Computed values

## Sr2LaNbN4 [Pmn2_1, no. 31], neutral V_N defect (site 1 of 3), 32-atom cell
hybrid DFT (HSE06) results
calculated max. energy gap near EF: 1.039 eV
calculated energy gap between occupied and unoccupied states: 0.400 eV
net spin magnetization integrated over the cell: 1 μB

## Hf2NiAl3 [R-3m, no. 166], neutral V_Hf defect, 24-atom cell, from the pure elements
WC results
remark: doubtful: it includes the strain energy of another functional's geometry
ΔEf: 2.65 eV

## 211 MAX phase Ti2AlC
PBEsol+DMFT results
maximum dynamically screened moment of a d shell in the paramagnetic state: 0.047 μB
largest instantaneous d-shell moment m_inst: 1.552 μB

## ordered InP0.5As0.5 [Pca2_1, no. 29]
DFT (r2SCAN) results
cell parameter a: 7.347 Å
b-axis lattice constant: 7.355 Å
lattice constant c: 7.339 Å
theoretical density: 5.619 g/cm³
mean nearest-neighbor separation: 2.572 Å
shortest interatomic distance d_min: 2.538 Å

## FeCo2PtNi4 [P4mm], neutral Co vacancy, 32-atom cell, from the pure elements
DFT (PBEsol) results
ΔEf: 1.81 eV

## Fe2PdNi [I4/mmm, no. 139]
HSEsol results
magnetic moment: 1.83 μB per atom

## (110)-oriented Sc2AgGa surface [P4/mmm, no. 123], 7.0 Å film
hybrid DFT (HSE06) results
remark: doubtful: it includes the strain energy of another functional's geometry
specific surface energy: 1.28 J/m^2

## FeCoPd4 [P4/mmm], (101) surface, 10.5 Å film
DFT (r2SCAN) results
mean nearest-neighbor separation: 2.555 Å
film thickness (nucleus to nucleus): 9.630 Å
shortest interatomic distance d_min: 2.509 Å

## Sr3Zn3CdIn2Ga6 [C2]
DFT (PBEsol) results
near-Fermi-level density of states (DOS, window half-width ≈ 0.4 eV): 0.326 states/eV per atom

## Sn5BiSe6 [C2/m, no. 12]
DFT (PBEsol) results
near-Fermi-level density of states (DOS, window half-width ≈ 0.4 eV): 0.293 states/eV per atom
G_VRH: 16.25 GPa
E_Hill: 44.34 GPa
Poisson's ratio (Voigt–Reuss–Hill average): 0.364
longitudinal sound speed in the polycrystalline material: 3.377 km s⁻¹
polycrystalline shear wave velocity: 1.562 km s⁻¹

## (110)-oriented PdAgZn2 surface [Fm-3m, no. 225], 10.8 Å film
DFT-LDA results
near-Fermi-level density of states (DOS, window half-width ≈ 0.2 eV): 0.344 states/eV per atom

## (11-20)-oriented BaPdP surface [P6_3/mmc, no. 194], 10.4 Å film
MACE-MPA-0 (machine-learned potential) results
specific surface energy: 0.80 J/m^2

## Zr2Pt2Ga [C2/c, no. 15]
hybrid DFT (HSE06) results
remark: doubtful: it includes the strain energy of another functional's geometry
ΔEf: -1.08 eV/atom

## CaPd6Bi [P4/mmm, no. 123]
HSEsol results
near-Fermi-level density of states (DOS, window half-width ≈ 0.4 eV): 0.280 states/eV per atom

## NbBSe [R-3m, no. 166], isolated sheet, 1 layer
rev-vdW-DF2 results
near-Fermi-level density of states (DOS, window half-width ≈ 0.2 eV): 0.251 states/eV per atom

## SnPtS3Te [P3m1], neutral Te vacancy, 24-atom cell
rev-vdW-DF2 results
near-Fermi-level density of states (DOS, window half-width ≈ 0.4 eV): 0.325 states/eV per atom

## Ta2NbP3 [R32]
DFT (PBEsol) results
ΔEf: -1.05 eV/atom

## Ca4AgCuN2 [Amm2], (010) surface, 7.0 Å film
DFT (PBEsol) results
E_vac − EF: 3.24 eV

## (010)-oriented MgPtPd4 surface [Cmmm, no. 65], 5.8 Å film
DFT (PBEsol) results
specific surface energy: 1.84 J/m^2

## Y8SiAs4S3 [R-3m], Bi substituting for As (site 1 of 2), 1 in 8
PET-MAD-S 1.6 (machine-learned potential) results
ΔE_sub: 1.75 eV

## (010)-oriented HgZn2SSe2 surface [Imm2, no. 44], 4.0 Å film
HISS results
calculated direct band gap: 2.793 eV

## RaS2 [C2/c], As substituting for S, 1 in 16
DFT (PBEsol) results
ΔE_sub: 1.83 eV

## Y4Zn4AlPb [P4/m, no. 83]
PET-OMat-S (machine-learned potential) results
polycrystalline shear wave velocity: 2.292 km s⁻¹
θD from elastic constants: 268.5 K

## (001)-oriented Ti6AuGa5 surface [Immm, no. 71], 11.8 Å film
DFT (r2SCAN) results
E_vac − EF: 4.18 eV